{"compound": "Ti₂GeN", "space_group": "#166", "system": "(11-20) surface, 4.5-Å-thick slab", "method": "DFT-PBEsol", "electron work function [eV]": 3.3}